crystal  symmetry  system  theory  remark  substitution energy [eV]
Sr₂PdAuIn₄  Amm2  substitutional nickel on the palladium site, 1 in every 4 substituted  r²SCAN  -  1.22
SrAg₂Si₂  I4/mmm  substitutional lanthanum on the strontium site, 1 in every 5 substituted  GGA-PBEsol  -  -0.87
Ca₂TaPt₃Ge₄  C222  substitutional antimony on the germanium site (site 3 of 3), 1 in every 12 substituted  r²SCAN+SOC  doubtful: it includes the strain energy of another functional's geometry  0.23
ZrGeO₄  I4₁/a  substitutional selenium on the germanium site, 1 in every 4 substituted  GGA-PBEsol  -  4.26
CaCu2O3  Pmmn  Bi substituting for Cu, 1 in 16  HSE  doubtful: it includes the strain energy of another functional's geometry  -0.03
InAu₂Sb  Pm  substitutional zinc on the indium site, 1 in every 8 substituted  PET-OMat-S (machine-learned potential)  -  0.29
TiPdGe  P31m  Cr substituting for Ti, 1 in 9  GGA-PBEsol  -  2.03
In₄Ga₄P₃As₅  P3m1  substitutional tin on the phosphorus site (next to 3 Ga and 1 In), 1 in every 9 substituted  r²SCAN-L  doubtful: it includes the strain energy of another functional's geometry  1.30
CaRhGa₃  I4mm  substitutional aluminum on the gallium site (8-fold site), 1 in every 15 substituted  r²SCAN  -  -0.17
HfZr₃C₂  P-3m1  substitutional nitrogen on the carbon site (next to 6 Zr), 1 in every 12 substituted  GGA-PBEsol  -  -2.19
Pd₂Si  Fm-3m  substitutional arsenic on the silicon site, 1 in every 8 substituted  revTPSS  doubtful: it includes the strain energy of another functional's geometry  1.12
Zr₂VCN₂  P3m1  substitutional molybdenum on the vanadium site, 1 in every 4 substituted  rev-vdW-DF2  doubtful: it includes the strain energy of another functional's geometry  0.99
Ca₂Ag₄ZnAl₃  P-4m2  substitutional lead on the silver site (site 3 of 3), 1 in every 16 substituted  GGA-PBEsol  -  0.14
Ti₆Ga₂P  P-62m  substitutional hafnium on the titanium site (12-fold site), 1 in every 18 substituted  MS-B86bl  doubtful: it includes the strain energy of another functional's geometry  0.39
Ni3In  P63/mmc  Na substituting for In, 1 in 6  r²SCAN  doubtful: it includes the strain energy of another functional's geometry  2.27
Sc4InS2  P21/m  I substituting for S, 1 in 8  GGA-PBEsol  -  3.33
CaCo₂Ga₃  Cmcm  substitutional lithium on the gallium site (9-fold site), 1 in every 12 substituted  HSE  -  1.07
MgY₃O  R-3m  substitutional lead on the magnesium site, 1 in every 7 substituted  HSE  -  -1.32
TaNb₂N₃  P-3m1  substitutional oxygen on the nitrogen site (site 4 of 4), 1 in every 24 substituted  SevenNet-0 (machine-learned potential)  -  -1.99
phi-AgIn2  I4/mcm  Zr substituting for In, 1 in 16  PET-MAD-S 1.6 (machine-learned potential)  -  -0.30
kotulskite (PdTe)  P63/mmc  P substituting for Te, 1 in 16  PET-OMAD-S (machine-learned potential)  -  0.45
Ge₃Sn₂SiN₈  Pm  substitutional bismuth on the tin site (site 1 of 2), 1 in every 4 substituted  r²SCAN  -  3.43
CuAl2-type Ta₂Ni  -  substitutional indium on the nickel site, 1 in every 8 substituted  MS0  doubtful: it includes the strain energy of another functional's geometry  2.28
Y₂IrNi  Fm-3m  substitutional calcium on the yttrium site, 1 in every 16 substituted  r²SCAN  -  0.88
In₃Al₅P₆As₂  Pm  substitutional mercury on the indium site (site 2 of 3), 1 in every 6 substituted  DFT-LDA  doubtful: it includes the strain energy of another functional's geometry  1.38
ferroelectric LiNbO₃  R3c  substitutional germanium on the niobium site, 1 in every 8 substituted  PET-OMat-S (machine-learned potential)  -  5.35
Nb₂C  P-3m1  substitutional oxygen on the carbon site, 1 in every 9 substituted  HSE  -  -1.64
Mg₅Si₃  I4/mcm  substitutional lead on the magnesium site (5-fold site), 1 in every 40 substituted  DFT-LDA  doubtful: it includes the strain energy of another functional's geometry  0.32
Ag₂CdGeS₄  Pna2₁  substitutional tin on the germanium site, 1 in every 4 substituted  PET-MAD-S 1.6 (machine-learned potential)  -  -0.04
CoPdNi₆  Cmmm  substitutional gold on the nickel site (site 3 of 3), 1 in every 24 substituted  SevenNet-0 (machine-learned potential)  -  0.53
Fr₂LiYAt₆  Fm-3m  substitutional sulfur on the astatine site, 1 in every 24 substituted  PET-MAD-S 1.6 (machine-learned potential)  -  0.77
ScAuAl  P-62c  substitutional zinc on the gold site (next to 6 Al and 3 Sc), 1 in every 12 substituted  PET-OMAD-S (machine-learned potential)  -  1.08